Calculated properties

formula & symmetry & system & theory & formation energy [eV/atom] & experimental value \\
\hline
Nd$_{2}$LuO$_{4}$I & P4/mmm & - & DFT (PBE) & -2.98 & - \\
cesium rhodium tin sulfide (CsRhSn$_{2}$S$_{6}$) & P$\bar{3}$1m & - & DFT (PBE) & -0.70 & - \\
La$_{12}$Ni$_{5}$Sn$_{2}$ intermetallic & Imm2 & - & DFT (r2SCAN) & -0.35 & - \\
TlCo4S4 & Cmmm & - & DFT (r2SCAN) & -0.36 & - \\
GaOCl & Pca2$_{1}$ & - & HSE06+D3 & -1.70 & - \\
Si9C6N4 & Cm & - & DFT (PBE) & -0.48 & - \\
Be$_{2}$SiO$_{4}$ & Cmmm & - & DFT (r2SCAN) & -2.57 & Be2SiO4 (R-3): formation enthalpy -2117 kJ/mol, or -3.134 eV/atom (298 K) \\
cesium rhodium oxide (CsRhO$_{2}$) & C2/m & - & DFT (r2SCAN) & -1.12 & - \\
lutetium chromium boride (LuCrB$_{4}$) & Cmmm & spin-unpolarized & DFT (r2SCAN) & -0.69 & - \\
barium cobalt oxide (BaCo$_{2}$O$_{4}$) & P2$_{1}$2$_{1}$2$_{1}$ & - & r²SCAN+U & -1.73 & - \\
LiTi$_{2}$O$_{4}$ spinel & - & - & DFT (PBEsol) & -2.94 & - \\
CaZr2H7 & I41md & - & DFT (r2SCAN) & -0.52 & - \\
AuSiAsTe & I2$_{1}$2$_{1}$2$_{1}$ & - & r²SCAN+rVV10 & 0.04 & - \\
Al(OH)$_{2}$Br·2H$_{2}$O & C2/c & - & r²SCAN+rVV10 & -1.49 & - \\
Li2Mn2O5 & C2/m & - & r²SCAN+U & -2.08 & - \\
strontium titanium fluoride (SrTiF$_{5}$) & P2$_{1}$/c & - & DFT (r2SCAN) & -3.89 & - \\
Cs2CaBr4 & P4/mmm & - & r²SCAN+rVV10 & -2.18 & - \\
Ti2Fe4SnSb & R-3m & - & DFT (r2SCAN) & -0.14 & - \\
LaIrPH & P4/nmm & - & DFT (r2SCAN) & -1.05 & - \\
NbVO4 & Pna21 & - & r²SCAN+rVV10 & -2.85 & - \\
Li2HfI6 & C2 & - & r²SCAN+rVV10 & -1.17 & - \\
Ce2CuSi3 & P6/mmm & - & DFT (r2SCAN) & -0.75 & - \\
Al$_{3}$O$_{3}$(BO$_{3}$) & P6$_{3}$/m & - & hybrid DFT (HSE06) & -2.96 & - \\
rubidium tantalum telluride (Rb$_{3}$TaTe$_{4}$) & Cmcm & spin-unpolarized & r²SCAN+rVV10 & -0.94 & - \\